Task: estimate the HSE06 ΔSCF on r²SCAN+rVV10 geometries result for a surface Hf atom (bonded to 6 O, and to N of the adsorbate; 0.9 Å below the adsorbate-free surface's top heavy atom) beside the adsorbed product of the step SiH2(NEt2)2 → SiH2(NEt2)* + NEt2* on clean (-111) face of HfO2 in the monoclinic phase (coverage = 0.76/nm2) (remark: its lab check passed, but had no case like this; the product may have lower forms; less sure for a transition metal in a compound).
Answer: core-level Hf 4f7/2 binding-energy shift (relative to the substrate's own line) 0.35 eV